* Ta3TiC3Si [Cm], neutral C-site vacancy (VC) (next to 4 Ta and 1 Ti), supercell size: 24 atoms: GGA-PBEsol electronic DOS in a window of about ±0.4 eV centered on the Fermi energy 0.389 states/eV per atom
* Au4Cu2Zn3(010) slab [C2/m], thickness t = 3.8 Å: PET-MAD-S 1.6 (machine-learned potential) surface energy σ 1.12 J m⁻²
* MgGa2SiN4 [I-42m]: r2SCAN meta-GGA E_f -0.98 eV per atom
* CaIn2O4 [Cmcm], neutral O vacancy (next to 2 Ca and 3 In), 28-atom cell: r2SCAN meta-GGA mean outward relaxation of the nearest neighbours around the defect -0.006 angstrom, largest host-atom relaxation distance 0.145 angstrom
* Ag3Cu2Al3 [R3m], Zn substituting for Al (ZnAl) (next to 9 Al and 3 Cu), 1 out of 12: r2SCAN meta-GGA electronic DOS in a window of about ±0.4 eV centered on the Fermi energy 0.265 states/eV per atom
* MgTiNi [P4/nmm], (100) surface, 6.0 Å film: r2SCAN meta-GGA electronic DOS in a window of about ±0.2 eV centered on the Fermi energy 0.654 states/eV per atom
* NiIn3 [P42/mnm], (100) surface, 6.8 Å film: GAM E_vac − E_F 3.98 eV
* Sr2PdNi3As4 [P-4m2]: GGA-PBEsol electronic DOS in a window of about ±0.4 eV centered on the Fermi energy 0.583 states/eV per atom
* In3Ga3AlAs7 [P1], neutral Al-on-Ga antisite defect (AlGa) (site 2 of 3), vs. pure elements, 28 atoms/cell: PET-OMAD-S (machine-learned potential) defect formation energy -0.24 eV
* TaWMo14 [P4/mmm], neutral Ta-on-Mo antisite defect (TaMo) (site 2 of 5), vs. pure elements, 32 atoms/cell: GGA-PBEsol defect formation energy -0.55 eV
* Mg2ZrAg2Ga2 [C2/m]: GGA-PBEsol (remark: doubtful) n(589 nm) 3.776
* La3Co3Sb(0001) slab [P63/m], thickness t = 8.5 Å: SevenNet-0 (machine-learned potential) surface energy σ 0.74 J m⁻²
* Al3B2As5 [Imm2]: PBEsol+D3 reciprocal of the direction-averaged inverse hole effective mass 0.212 m_0
* anti-CdCl2-type cesium oxide(11-20) slab, thickness t = 12.4 Å: DFT-LDA EA 1.74 eV [experimental value: Cs2O (R-3m): electron affinity 0.6 eV (approximate)]
* LaSnSe [I4/mmm]: r²SCAN+SOC electronic DOS in a window of about ±0.4 eV centered on the Fermi energy 0.438 states/eV per atom
* Ca2Al3(100) slab [Fdd2], thickness t = 10.1 Å: HSE06 hybrid DFT (remark: doubtful: it includes the strain energy of another functional's geometry) surface energy σ 0.92 J m⁻²
* Sn2SiGeS4Se4 [P1]: MACE-MPA-0+D3(BJ) (machine-learned potential) E_f -0.41 eV per atom
* Ir4Rh(10-11) slab [R-3m], thickness t = 7.0 Å: vdW-DF-C09 (remark: doubtful: it includes the strain energy of another functional's geometry) surface energy σ 3.86 J m⁻²
* Mg8Sc8Sn8PN23 [P1]: DD-r²SCANH calculated max. energy gap near E_F 3.312 eV, calculated HOMO-LUMO gap 3.312 eV
* MgCd4S3Te2(100) slab [I-4m2], thickness t = 8.6 Å: GGA-PBEsol ionization potential 5.48 eV
* Ba5V5O14 [P-3m1], Br substituting for vanadium (Br(V)) (site 1 of 3), 1 out of 5: HSE06 hybrid DFT net spin magnetization integrated over the cell 1 μB, highest spin moment of any atom 0.392 μB
* Tl2WCl4Br2 [C2/m], neutral Br vacancy, 36-atom cell, from the pure elements: r2SCAN meta-GGA defect formation energy 2.95 eV
* Ta2V3Sn [P63/mmc], Ga substituting for Sn (Ga(Sn)), 25% Ga substitution: MS-PBEl electronic DOS in a window of about ±0.4 eV centered on the Fermi energy 1.107 states/eV per atom
* CaF2-type platinum dialuminide, Zn substituting for Al (ZnAl), 1 out of 16: r2SCAN meta-GGA unit-cell parameter a 5.901 angstrom, average distance from the impurity site to the 4 nearest atoms 2.595 angstrom, ΔV/V (per-atom volumes) -0.009 %
* LaZrPd2Sb2 [P-3m1], (11-20) surface, 9.1 Å film: rev-vdW-DF2 electronic DOS in a window of about ±0.2 eV centered on the Fermi energy 0.713 states/eV per atom
* MnPt5As [P4/mmm]: BEEF-vdW electronic DOS in a window of about ±0.4 eV centered on the Fermi energy 0.463 states/eV per atom, spin polarization around the Fermi energy 30.45 %, highest spin moment of any atom 3.919 μB
* Sr2TiRuO6 [Fm-3m], neutral Ti-on-Sr antisite defect (TiSr), supercell size: 40 atoms: GGA-PBEsol electronic DOS in a window of about ±0.4 eV centered on the Fermi energy 0.317 states/eV per atom, spin polarization around the Fermi energy -49.20 %, net spin magnetization integrated over the cell 5.973 μB, highest spin moment of any atom 1.053 μB
* Ta3Mn [P4/mmm], Hf substituting for Ta (HfTa) (13-fold site), 1 out of 24: MS-PBEl (remark: doubtful: it includes the strain energy of another functional's geometry) ΔE_sub 0.21 eV
* BaZn2Si2(100) slab [I4/mmm], thickness t = 8.9 Å: GGA-PBEsol calculated band gap E_g 0.00 eV
* ScBr3 (scandium bromide) [R-3], freestanding sheet, 1-layer: r²SCAN+D3(BJ) EA 4.13 eV
* MoNi5(100) slab [Cmmm], thickness t = 5.3 Å: SCAN+rVV10 electronic DOS in a window of about ±0.2 eV centered on the Fermi energy 1.230 states/eV per atom
* TiMo3(110) slab [Fm-3m], thickness t = 6.6 Å: HSE06 hybrid DFT E_vac − E_F 4.66 eV